Calculated properties

At the rev-vdW-DF2 level, a thin (101)-oriented layer of Zr₄GaSi (slab thickness of about 8 Å, indexed in the ordered cell, Ga atoms nearest the surface replaced with Sn) shows a work function of 3.73 eV.
According to HISS, CsKAgSb(110) [Ama2, No. 40] (d_slab = 7.7 Å) has a work function of 2.59 eV.
At the DFT-PBEsol level, AuCrTe₂(101̄0) [R3̄m, No. 166] (d_slab = 4.6 Å) shows a work function of 4.53 eV.
According to DFT-HSE06, TiVC(110) [I4₁md, No. 109] (d_slab = 8.5 Å) has a work function of 4.17 eV.
At the DFT-PBEsol level, the (100) surface of CoPd3Ni4 [I4/mmm] (9.2 Å film) shows a work function of 5.04 eV.
According to r2SCAN+SOC, RhAl₆Ge₂(101̄0) [P6̄2m, No. 189] (d_slab = 5.8 Å) has a work function of 4.09 eV.
According to MS-B86bl, a freestanding sheet of HfSeTe [Pm, No. 6] (layer number N = 1) has a work function of 4.79 eV.
Experimentally, Nb3B2 (P4/mbm) has a work function of 3.37 eV (298 K). At the DFT-r2SCAN level, the (101) surface of Nb3B2 [P4/mbm] (7.2 Å film) shows a work function of 3.68 eV.
At the DFT-PBEsol level, Hf₄Mn(110) [I4/m, No. 87] (d_slab = 10.9 Å) shows a work function of 3.76 eV.
At the DFT-PBEsol level, CaZn₂AlSi(100) [I4̄m2, No. 119] (d_slab = 10.0 Å) shows a work function of 3.84 eV.
At the DFT-HSE06 level, ZrRuNiIn(110) [F4̄3m, No. 216] (d_slab = 9.0 Å) shows a work function of 4.08 eV.
According to DFT-HSE06, IrB(100) [Cmcm, No. 63] (d_slab = 4.0 Å) has a work function of 5.13 eV.